Simulation summary

formula	symmetry	system	method	remark	result
YNiIn2 intermetallic	Cmcm, No. 63	r2SCAN structure, axes a < c < b	GGA-PBEsol	-	resistivity–mean free path product for transport along a, constant-λ approximation 14.4 ×10⁻¹⁶ Ω m²; product of bulk resistivity and electron mean free path for current along b, with constant mean free path 21.7 ×10⁻¹⁶ Ω m²; ρ₀λ product along c (constant mean free path approximation) 24.4 ×10⁻¹⁶ Ω m²; ratio λ/⟨σ⟩ of mean free path to direction-averaged conductivity (constant λ) 19.2 ×10⁻¹⁶ Ω m²
CrB-type ZrAl	Cmcm	r2SCAN structure, axes a < c < b	GGA-PBEsol	-	resistivity–mean free path product for transport along a, constant-λ approximation 7.29 ×10⁻¹⁶ Ω m²; product of bulk resistivity and electron mean free path for current along b, with constant mean free path 22.4 ×10⁻¹⁶ Ω m²; ρ₀λ product along c (constant mean free path approximation) 20.8 ×10⁻¹⁶ Ω m²; ratio λ/⟨σ⟩ of mean free path to direction-averaged conductivity (constant λ) 13.1 ×10⁻¹⁶ Ω m²
HfGa2 intermetallic	I4_1/amd, No. 141	r2SCAN structure	LAK	-	resistivity–mean free path product for transport along a, constant-λ approximation 15.6 ×10⁻¹⁶ Ω m²; ρ₀λ product along c (constant mean free path approximation) 31.2 ×10⁻¹⁶ Ω m²; ratio λ/⟨σ⟩ of mean free path to direction-averaged conductivity (constant λ) 18.7 ×10⁻¹⁶ Ω m²
ullmannite NiSbS	-	r2SCAN structure	r²SCAN	-	product of bulk resistivity and electron mean free path, ρ₀λ, for constant mean free path 28.7 ×10⁻¹⁶ Ω m²
BaAl2Si2	Pnma	r2SCAN structure, axes b < a < c	LAK	its Fermi surface is small, so slight doping could change this greatly	resistivity–mean free path product for transport along a, constant-λ approximation 470 ×10⁻¹⁶ Ω m²; product of bulk resistivity and electron mean free path for current along b, with constant mean free path 233 ×10⁻¹⁶ Ω m²; ρ₀λ product along c (constant mean free path approximation) 921 ×10⁻¹⁶ Ω m²; ratio λ/⟨σ⟩ of mean free path to direction-averaged conductivity (constant λ) 400 ×10⁻¹⁶ Ω m²
CaPtSn	Pnma	r2SCAN structure, axes b < a < c	GGA-PBEsol	-	resistivity–mean free path product for transport along a, constant-λ approximation 29.9 ×10⁻¹⁶ Ω m²; product of bulk resistivity and electron mean free path for current along b, with constant mean free path 16.7 ×10⁻¹⁶ Ω m²; ρ₀λ product along c (constant mean free path approximation) 17.2 ×10⁻¹⁶ Ω m²; ratio λ/⟨σ⟩ of mean free path to direction-averaged conductivity (constant λ) 19.8 ×10⁻¹⁶ Ω m²
Ba3Al2Ge2	Immm	r2SCAN structure, axes a < b < c	r²SCAN	-	resistivity–mean free path product for transport along a, constant-λ approximation 23.9 ×10⁻¹⁶ Ω m²; product of bulk resistivity and electron mean free path for current along b, with constant mean free path 43.5 ×10⁻¹⁶ Ω m²; ρ₀λ product along c (constant mean free path approximation) 464 ×10⁻¹⁶ Ω m²; ratio λ/⟨σ⟩ of mean free path to direction-averaged conductivity (constant λ) 44.8 ×10⁻¹⁶ Ω m²
Cr3Si-type Mo3Sn	-	r2SCAN structure	GGA-PBEsol	-	product of bulk resistivity and electron mean free path, ρ₀λ, for constant mean free path 9.90 ×10⁻¹⁶ Ω m²
Ni5Sb2 (nickel antimonide)	C2/m, No. 12	r2SCAN structure, axes b < c < a	r2SCAN + spin-orbit coupling	-	ratio λ/⟨σ⟩ of mean free path to direction-averaged conductivity (constant λ) 10.3 ×10⁻¹⁶ Ω m²
A15 Mo3Al	Pm-3n	r2SCAN structure	r²SCAN	-	product of bulk resistivity and electron mean free path, ρ₀λ, for constant mean free path 14.4 ×10⁻¹⁶ Ω m²
Heusler LiNi2Sn	-	r2SCAN structure	LAK	the lattice has imaginary phonons at 295 K in one or more functionals	product of bulk resistivity and electron mean free path, ρ₀λ, for constant mean free path 7.39 ×10⁻¹⁶ Ω m²
CoGa3 intermetallic	P4_2/mnm, No. 136	r2SCAN structure	r²SCAN	-	resistivity–mean free path product for transport along a, constant-λ approximation 36.1 ×10⁻¹⁶ Ω m²; ρ₀λ product along c (constant mean free path approximation) 31.2 ×10⁻¹⁶ Ω m²; ratio λ/⟨σ⟩ of mean free path to direction-averaged conductivity (constant λ) 34.3 ×10⁻¹⁶ Ω m²
La5Pb3As (lanthanum lead arsenide)	P6_3/mcm, No. 193	r2SCAN structure	r2SCAN + spin-orbit coupling	its Fermi surface is small, so slight doping could change this greatly	resistivity–mean free path product for transport along a, constant-λ approximation 475 ×10⁻¹⁶ Ω m²; ρ₀λ product along c (constant mean free path approximation) 357 ×10⁻¹⁶ Ω m²; ratio λ/⟨σ⟩ of mean free path to direction-averaged conductivity (constant λ) 428 ×10⁻¹⁶ Ω m²
Sr2Cu2O5 (strontium copper oxide)	Pbam, No. 55	r2SCAN structure, axes c < a < b	r²SCAN	it has a gap, or nearly one, in some functional, so may be no metal	resistivity–mean free path product for transport along a, constant-λ approximation 77.6 ×10⁻¹⁶ Ω m²; product of bulk resistivity and electron mean free path for current along b, with constant mean free path 123 ×10⁻¹⁶ Ω m²; ρ₀λ product along c (constant mean free path approximation) 29.7 ×10⁻¹⁶ Ω m²; ratio λ/⟨σ⟩ of mean free path to direction-averaged conductivity (constant λ) 54.8 ×10⁻¹⁶ Ω m²
ZrBi2 intermetallic	Pnnm, No. 58	r2SCAN structure, axes c < a < b	r²SCAN	without dispersion, so weakly bound layers or chains may lie too far apart	resistivity–mean free path product for transport along a, constant-λ approximation 140 ×10⁻¹⁶ Ω m²; product of bulk resistivity and electron mean free path for current along b, with constant mean free path 60.9 ×10⁻¹⁶ Ω m²; ρ₀λ product along c (constant mean free path approximation) 77.4 ×10⁻¹⁶ Ω m²; ratio λ/⟨σ⟩ of mean free path to direction-averaged conductivity (constant λ) 82.3 ×10⁻¹⁶ Ω m²
LiRh2Si2 (lithium rhodium silicide)	P4/mbm, No. 127	r2SCAN structure	GGA-PBEsol	-	resistivity–mean free path product for transport along a, constant-λ approximation 19.0 ×10⁻¹⁶ Ω m²; ρ₀λ product along c (constant mean free path approximation) 17.4 ×10⁻¹⁶ Ω m²; ratio λ/⟨σ⟩ of mean free path to direction-averaged conductivity (constant λ) 18.4 ×10⁻¹⁶ Ω m²
BiPd2O4 (bismuth palladium oxide)	P-1, No. 2	r2SCAN structure, axes a < b < c	GGA-PBEsol	it has a gap, or nearly one, in some functional, so may be no metal	ratio λ/⟨σ⟩ of mean free path to direction-averaged conductivity (constant λ) 48.0 ×10⁻¹⁶ Ω m²
B11 TiCu	-	-	TASK	not checked against measurements	resistivity–mean free path product for transport along a, constant-λ approximation 9.97 ×10⁻¹⁶ Ω m²; ρ₀λ product along c (constant mean free path approximation) 17.8 ×10⁻¹⁶ Ω m²; product of bulk resistivity and electron mean free path, averaged over current directions, with constant mean free path 11.7 ×10⁻¹⁶ Ω m²
Li2AgAl intermetallic	F-43m, No. 216	-	r2SCAN + spin-orbit coupling	not checked against measurements	product of bulk resistivity and electron mean free path, ρ₀λ, for constant mean free path 8.91 ×10⁻¹⁶ Ω m²
SrGaSn intermetallic	P6_3/mmc, No. 194	r2SCAN structure	r2SCAN + spin-orbit coupling	-	resistivity–mean free path product for transport along a, constant-λ approximation 92.9 ×10⁻¹⁶ Ω m²; ρ₀λ product along c (constant mean free path approximation) 45.2 ×10⁻¹⁶ Ω m²; ratio λ/⟨σ⟩ of mean free path to direction-averaged conductivity (constant λ) 68.7 ×10⁻¹⁶ Ω m²
CaNi2As2 (calcium nickel arsenide)	I4/mmm, No. 139	r2SCAN structure	HSE	-	resistivity–mean free path product for transport along a, constant-λ approximation 14.3 ×10⁻¹⁶ Ω m²; ρ₀λ product along c (constant mean free path approximation) 9.71 ×10⁻¹⁶ Ω m²; ratio λ/⟨σ⟩ of mean free path to direction-averaged conductivity (constant λ) 12.3 ×10⁻¹⁶ Ω m²
Sr2Au6Ga3 intermetallic	R-3c, No. 167	r2SCAN structure	GGA-PBEsol	-	resistivity–mean free path product for transport along a, constant-λ approximation 23.6 ×10⁻¹⁶ Ω m²; ρ₀λ product along c (constant mean free path approximation) 28.3 ×10⁻¹⁶ Ω m²; ratio λ/⟨σ⟩ of mean free path to direction-averaged conductivity (constant λ) 25.0 ×10⁻¹⁶ Ω m²
SrIn4 intermetallic	C2/m, No. 12	r2SCAN structure, axes b < c < a	GGA-PBEsol	-	ratio λ/⟨σ⟩ of mean free path to direction-averaged conductivity (constant λ) 22.5 ×10⁻¹⁶ Ω m²
ZrCuSi2 (zirconium copper silicide)	P4/nmm, No. 129	r2SCAN structure	HSE	-	resistivity–mean free path product for transport along a, constant-λ approximation 13.1 ×10⁻¹⁶ Ω m²; ρ₀λ product along c (constant mean free path approximation) 23.0 ×10⁻¹⁶ Ω m²; ratio λ/⟨σ⟩ of mean free path to direction-averaged conductivity (constant λ) 15.3 ×10⁻¹⁶ Ω m²